* Si, Au interstitial (Au_{i}), charge 0, spin 1/2, about Td symmetry, nucleus: Si with 4 Si at 2.36 Å, 4.7 Å from the atom with the most spin, mean of 4 alike: DD-PBE0 on HSE06 geometries (remark: this charge is never the stable one; probably depends on the cell's size) local spin population from Voronoi analysis 0.003 electrons